Simulation summary

We ran harmonic transition-state theory on rev-vdW-DF2 on hfac* → CF3C(O)CC(CF3)O* + H* on the Ir(111) surface (hfac: hexafluoroacetylacetonate) (remark: this method missed its lab check on barriers) and found that its log10 of the forward rate constant in s⁻¹ (200 °C) is 7.6, its log10 of the forward rate constant in s⁻¹ (300 °C) is 8.6, its log10 of the forward rate constant in s⁻¹ (400 °C) is 9.4 and its log10 of the backward rate constant in s⁻¹ (300 °C, per site at unit coverages) is 6.3.